[B3LYP] alpha-AuF6O2, at 3 gigapascals: net spin moment = 0.11 μB per atom
[PET-MAD-S 1.6 (machine-learned potential)] trigonal Al3As2GaSb2 (P3m1) (remark: without LO-TO splitting): ω_max(Γ) = 360 cm-1
[HSE06] monoclinic Na2SSnTe3Zn (Cm), lattice parameters set to Ag2ZnSnSTe3 values: theoretical VBM–CBM gap = 1.24 eV
[PBEsol] tetragonal Rh4TiZn3 (P4/mmm): lowest q = 0 optical phonon frequency ν_opt (minus sign if imaginary) = 95.45 cm-1
[WC] TaMnIr2 (P4/mmm): net spin moment = 0.45 μB per atom
[r2SCAN] rhombohedral AlBiLiO6Sc (R3), uniaxial [1-100] strain of -3%: unit-cell edge length c = 13.92 angstrom, theoretical density = 5.895 g cm⁻³, mean distance to the closest neighbouring atom = 1.956 angstrom, shortest Al–X distance (X in the first shell) = 1.888 angstrom, maximum first-shell bond length around aluminum = 1.976 angstrom, average strain perpendicular to the loading direction = 0.848 %
[PBEsol] tetragonal AgCaLaZn (P4mm): volume = 24.8 Å^3/atom
[M08-SO] Ga3BP4 (Amm2): theoretical VBM–CBM gap = 3.35 eV
[DD-r2SCANH] rhombohedral BiNa2O6Ta (R3), -1.6% biaxial strain parallel to (0001): theoretical VBM–CBM gap = 3.50 eV
[r2SCAN+rVV10+SOC] tetragonal Ni2RhTa (P4/mmm): electronic DOS in a window of about ±0.2 eV centered on the Fermi energy = 0.268 states/eV per atom, Fermi velocity averaged over the Fermi surface = 2.726 10⁵ m/s
[r2SCAN] zincblende MgTe, uniaxial [110] strain of -1.2%: E_strain = 0.602 meV/atom, tension-positive uniaxial stress = -0.477 GPa
[PBEsol] cubic BeMg3Se4 (P-43m): one-third of the trace of the high-frequency dielectric tensor = 5.135, κl,avg (300 K) = 15.73 W/m-K, direction-averaged lattice contribution to the thermal conductivity at 300 K with every element isotopically pure = 17.01 W/m-K, polarization-averaged long-wavelength refractive index = 2.266, birefringence (ne − no) = 0.000